HSE run on BiGeSe₂I in #186 finished: calculated band gap = 1.65 eV
HSE run on BeInAlSiN₄ in #7 finished: calculated band gap = 4.30 eV
GGA-PBEsol run on LaCo2Ge2 in I4/mmm finished: calculated band gap = 0.00 eV
HSE run on Ba₂(AsO₄)Cl in #57 finished: calculated band gap = 6.10 eV